Calculated properties

PBEsol on r2SCAN+rVV10 geometries run on short-circuited W(110)/Hf0.5Zr0.5O2(100)/W(110) capacitor with a tetragonal (P42/nmc) film, 8 cation planes thick, ordered alloy, clamped to the polar phase's lattice, pseudocubic indices, fourfold axis in the plane along the polar phase's long axis, bcc W strained to fit the film, abrupt single-domain model (remark: not checked against measurements) finished: energy relative to the same capacitor with a polar film = 61 meV per formula unit, part of the energy relative to the polar capacitor that comes from the two interfaces and the field = 0.01 J/m²
PBEsol on r2SCAN+rVV10 geometries run on zero-bias (short-circuit) capacitor with Mo(110) contacts on both sides of a P21/c Hf0.5Zr0.5O2(001) layer, 8 cation planes thick, ordered alloy, clamped to the polar phase's lattice, twofold axis a along the polar phase's long axis, bcc Mo strained to fit the film, abrupt single-domain model (remark: not checked against measurements) finished: energy relative to the same capacitor with a polar film = -22 meV per formula unit, part of the energy relative to the polar capacitor that comes from the two interfaces and the field = 0.26 J/m²
PBEsol on r2SCAN+rVV10 geometries run on shorted capacitor of monoclinic (P21/c) ZrO2 (001) between Si-ended CoSi2(001) electrodes, 8 cation planes thick, clamped to the polar phase's lattice, twofold axis a along the polar phase's long axis, fluorite-type CoSi2 strained to fit the film, abrupt single-domain model (remark: not checked against measurements) finished: energy relative to the same capacitor with a polar film = -31 meV per formula unit, part of the energy relative to the polar capacitor that comes from the two interfaces and the field = 0.14 J/m²
r2SCAN+rVV10 run on a shorted capacitor of monoclinic (P21/c) ZrO2 (001) between W(110) electrodes, 8 cation planes thick, clamped to the polar phase's lattice, twofold axis a along the polar phase's long axis, bcc W strained to fit the film, abrupt single-domain model (remark: not checked against measurements) finished: energy relative to the same capacitor with a polar film = -7 meV per formula unit, part of the energy relative to the polar capacitor that comes from the two interfaces and the field = 0.23 J/m²
PBEsol with a finer k-mesh on r2SCAN+rVV10 geometries run on shorted capacitor of monoclinic (P21/c) ZrO2 (001) between Ti-ended TiN(111) electrodes, 8 cation planes thick, clamped to the polar phase's lattice, twofold axis a along the polar phase's long axis, rock-salt TiN strained to fit the film, abrupt single-domain model (remark: not checked against measurements) finished: energy relative to the same capacitor with a polar film = -16 meV per formula unit